First-principles data

Cs2NaNpF6 (Fm-3m); r2SCAN+U; calculated lowest direct bandgap 2.38 eV; calculated Eg^SOC 2.04 eV